First-principles data

crystal	system	functional	calculated band-gap energy [eV]	expt.
fcc Pt	under 3 GPa	DFT-PBE	0.00	Pt (Fm-3m) at ambient pressure: band gap = 0 eV (a metal, no gap)